Simulation summary

Within r²SCAN, In4NP3 (R3m) (+3% biaxial strain in the (0001) plane, other dimensions held) is found to have an energy relative to the unstrained cell of 21.24 meV/atom and a mean in-plane stress, positive in tension of 4.600 GPa. W₆SiAs (Pm3̄) was studied in GGA-PBEsol, where its lowest optical phonon at the zone centre (negative if imaginary) equals 84.06 cm⁻¹, its electron-phonon coupling constant λ equals 0.731 and its electrons' mean free path at 300 K equals 4.018 nm. Within GGA-PBEsol, ordered Cd₀.₆Mg₀.₄S₀.₂Se₀.₈ (R3m) is found to have a hole mass (harmonic mean over directions) of 0.325 m_e. Within GGA-PBEsol, Ti₂Au₂NiCuZn₂ (P4̄m2) is found to have a bulk modulus of 159 GPa. Within PBEsol+SOC, Eu₂O₂Se (P3̄m1) (-2% axial strain in the [112̄0] direction) is found to have a net moment of 2.39 μB/atom. Within GGA-PBEsol, ordered AlAs₀.₅Sb₀.₅ (P3m1) (-2.4% biaxial strain parallel to (101̄0)) is found to have a lowest optical phonon at the zone centre (negative if imaginary) of 41.14 cm⁻¹, a mean lattice thermal conductivity at 300 K of 21.67 W/(m K), a lattice thermal conductivity across the c axis at 300 K of 24.82 W/(m K) and a mean lattice thermal conductivity at 300 K with a single isotope of each element of 21.90 W/(m K). VRuPtAu (Pmmm) (-3% biaxial strain in the (100) plane) was studied in GGA-PBEsol, where its net moment equals 0.12 μB/atom. Within GGA-PBEsol, InAlS₃ (R3c) is found to have an energy of formation of -0.83 eV/atom. Within optB88-vdW, RbCdSbBr5Cl (P1) (remark: doubtful: it includes the strain energy of another functional's geometry) is found to have an energy of mixing from RbCdSbCl6 and RbCdSbBr6 in the P312 structure of -1.580 meV/atom. TiNb₂Ru₂N₅ (P3m1) was studied in r²SCAN, where its energy of formation equals -0.47 eV/atom. Within r²SCAN, Ca₂AgAuCu₂Si₄ (C222) is found to have a volume of 17.5 Å³/atom. purple gold (AuAl₂) was studied in HSEsol+SOC, where its lowest optical phonon at the zone centre (negative if imaginary) equals 237.5 cm⁻¹. Within GGA-PBEsol, Be₅CdTe₆ (P31m) is found to have an elastic constant C13 of 25.58 GPa, an elastic constant C33 of 122.7 GPa, an elastic constant C44 of 27.45 GPa, a Poisson's ratio (Hill average) of 0.254, a longitudinal speed of sound in a polycrystal of 4.317 km/s and a transverse speed of sound in a polycrystal of 2.481 km/s. LN-type zinc metatitanate (-3% axial strain in the [0001] direction) was studied in r²SCAN, where its volume equals 10.1 Å³/atom. Within r²SCAN, BaSb (P-62m) is found to have an energy of formation of -1.23 eV/atom. Au₂SnSTe₂ (P3m1) was studied in optB88-vdW, where its volume equals 24.5 Å³/atom. MgZn4 (I4/m) was studied in MACE-MPA-0 (machine-learned potential), where its volume equals 16.1 Å³/atom. Within AK13, SrCa3Te2S2 (Cmmm) (-0.75% biaxial strain in the (001) plane) is found to have a mean electronic relative permittivity of 4.645 and a long-wavelength refractive index (mean over directions) of 2.155. MoAl (P4/nmm) was studied in HSE, where its calculated band gap equals 0.00 eV. InBiCl₆ (P312) was studied in vdW-DF (remark: without LO-TO splitting), where its top optical phonon equals 243 cm-1. Sn3Si4Ge2C3 (Cm) was studied in LAK (remark: doubtful: it includes the strain energy of another functional's geometry), where its energy of formation equals 0.45 eV/atom. Hf₅Cr (P4/mmm) was studied in PET-OMat-S (machine-learned potential), where its shear modulus (Hill average) equals 34.07 GPa, its Young's modulus (Hill average) equals 91.39 GPa, its elastic constant C11 equals 153.5 GPa, its elastic constant C12 equals 64.89 GPa, its elastic constant C13 equals 76.65 GPa and its elastic constant C33 equals 121.5 GPa. Within AM05, wurtzite InN (P63mc) (remark: doubtful: the result may have an error that comes from the set-up or the analysis) is found to have a lowest optical phonon at the zone centre (negative if imaginary) of 84.45 cm⁻¹. ordered SrTe₀.₂₅S₀.₇₅ (Pm3̄m) was studied in rSCAN (remark: doubtful: it includes the strain energy of another functional's geometry), where its energy of formation equals -2.27 eV/atom.